According to CHGNet 0.3.0 (machine-learned potential), the (100) tetragonal CdZn4Se5 surface (I-4m2) (4.0 Å slab) has a specific surface energy of 0.18 J m⁻².
According to DFT-PBEsol, a substitutional Sn impurity at the As site (Sn_As) in orthorhombic Cs2SiAs2 (Ibam) (with 25% tin) has a lattice parameter a of 7.643 Å, a length of lattice vector b of 14.73 Å, a unit-cell edge length c of 6.594 Å, a mean dopant–neighbour distance over the 2 closest atoms of 2.634 Å and a relative change in volume per atom of 6.116 %.
According to DFT-PBEsol, the (110) cubic Li2RhGa surface (F-43m) (6.3 Å slab) has a DOS within ~0.2 eV of EF of 0.249 states/eV per atom.
At the DFT-PBE level, a (110) film of CoFe (~12 Å thick, outermost Fe replaced by Pt) shows a workfunction of 5.35 eV.
According to PBE+D3(BJ), a sheet of AsP (C2) (3 layers) has an ionization potential of 4.32 eV.
At the PBEsol+D3(BJ) level, P substituting for C (site 6 of 6) in GeSi5C6 (P3m1) (1 in 24) (remark: doubtful: it includes the strain energy of another functional's geometry) shows a ΔE_sub of 2.22 eV.
According to DFT-PBE, rhombohedral Hf3NbC4 (R-3m) has a DOS within ~0.4 eV of EF of 0.232 states/eV per atom.
At the DFT-PBEsol level, the (110) tetragonal RbNaF2 surface (P4/mmm) (7.9 Å slab) shows a theoretical band gap of 4.53 eV.
At the DFT-PBE level, orthorhombic FePd3 (Pmmm) shows a lattice parameter a of 2.764 Å, a length of lattice vector b of 3.802 Å, a unit-cell edge length c of 5.591 Å, a density ρ of 10.60 g/cc, an average nearest-neighbor distance of 2.711 Å and a smallest interatomic separation of 2.686 Å.
At the PET-OMat-S (machine-learned potential) level, trigonal HfWC (P3m1) shows a bulk modulus K of 219 GPa.
At the MACE-MPA-0 (machine-learned potential) level, the (110) surface of zinc-blende CdS (F-43m) (4.2 Å film) shows a specific surface energy of 0.26 J m⁻².
At the DFT-r2SCAN level, a substitutional N impurity at the O site (N_O) (next to 1 Al) in trigonal AlYO3 (P3m1) (with 16.7% nitrogen) shows a net spin magnetic moment per cell of 1 Bohr magnetons and a largest atomic spin magnetic moment of 0.706 Bohr magnetons.